Calculated properties

Task: estimate the rev-vdW-DF2 result for CHCH2CHC* on Ir(211).
Answer: net QTAIM charge on the adsorbate -0.48 e, adsorbate-induced work function change, one adsorbate per 1.09 nm² -0.50 eV and highest-frequency harmonic mode of the adsorbate 2998 cm⁻¹

Q: What does rev-vdW-DF2 give for CNH adsorbed on Al/Sc-terminated Al3Sc(111)?
A: The net QTAIM charge on the adsorbate is -2.73 e, the adsorbate-induced work function change, one adsorbate per 1.16 nm² is -0.35 eV and the highest-frequency harmonic mode of the adsorbate is 3269 cm⁻¹.

Task: estimate the rev-vdW-DF2 result for atomic O on C-precovered Mo(110) (5.3 C/nm²) (simulation cell of 1.12 nm² in the surface plane) (remark: the surface itself rearranges; the layer rearranges into a lower form than its reference).
Answer: net QTAIM charge on the adsorbate -1.08 e, change in work function due to adsorption -0.01 eV and highest-frequency harmonic mode of the adsorbate 506 cm⁻¹

Task: estimate the rev-vdW-DF2 result for CHC(O)CHCO* on Ru(10-11).
Answer: net QTAIM charge on the adsorbate -1.42 e, adsorbate-induced work function change, one adsorbate per 0.93 nm² -0.26 eV and highest-frequency harmonic mode of the adsorbate 3063 cm⁻¹

Q: What does r²SCAN+rVV10 give for Al(NMe2)3 adsorbed on amorphous HfO2 with 6.7 OH per nm² (molecular adsorption, coverage 0.84 nm⁻²) (remark: one small patch, and a learned potential made the glass; at best metastable, as a reacted form is lower in r2SCAN+rVV10)?
A: The net atoms-in-molecules (Bader) charge on the adsorbate is 0.17 e and the E_vac(after adsorption) − E_vac(before adsorption) is -0.17 eV.

Task: estimate the rev-vdW-DF2 result for dmap adsorbed on Ni/Si-terminated NiSi(111) (dmap: 1-dimethylamino-2-propoxide).
Answer: net QTAIM charge on the adsorbate -0.78 e, adsorbate-induced work function change, one adsorbate per 1.16 nm² -1.31 eV and highest-frequency harmonic mode of the adsorbate 3043 cm⁻¹

Q: What does r²SCAN+rVV10 give for ZrCp(NMe2)3 adsorbed on bare anatase TiO2(101) (molecular adsorption, coverage 0.52 nm⁻²)?
A: The net atoms-in-molecules (Bader) charge on the adsorbate is 0.47 e and the E_vac(after adsorption) − E_vac(before adsorption) is -0.63 eV.

Task: estimate the r²SCAN+rVV10 result for H2S on hydroxylated α-Al2O3(0001) with 15.3 bridging OH per nm² (molecular adsorption, coverage 0.73 nm⁻²).
Answer: net atoms-in-molecules (Bader) charge on the adsorbate -0.03 e and E_vac(after adsorption) − E_vac(before adsorption) 0.43 eV